Simulation summary

formula; case; functional; remark; result
hydroxylated (0001) slab of wurtzite ZnO (bridging OH: 5.6 nm⁻²); "surface O atom (bonded to H and Zn, and to Al of the adsorbate; donating an H bond to O; 0.6 Å above the adsorbate-free surface's top heavy atom; one of 2 alike) beside reacted AlCl3 (split into AlCl2 (on O and Zn) and Cl (on Zn)), adsorbed at a surface density of 0.92 × 10¹⁴ per cm²"; r2SCAN+rVV10; "the slab has an unscreened polarization field; other products may be lower"; "oxygen–hydrogen bond length 0.99 Å; oxygen–zinc bond length 2.01 Å; surface–adsorbate O–Al bond length 1.75 Å; H···acceptor distance of the hydrogen bond donated to O 1.76 Å"
hydroxylated monoclinic HfO2(-111) surface (2.3 terminal OH/nm², 2.3 bridging OH/nm²); "surface O atom (bonded to H and Hf, and to Si of the adsorbate; 0.2 Å above the adsorbate-free surface's top heavy atom) beside intact adsorbed SiCl2, adsorbed at a surface density of 0.76 × 10¹⁴ per cm²"; r2SCAN+rVV10; at best metastable, as a reacted form is lower; "oxygen–hydrogen bond length 0.98 Å; oxygen–hafnium bond length 2.24 Å; surface–adsorbate O–Si bond length 1.79 Å"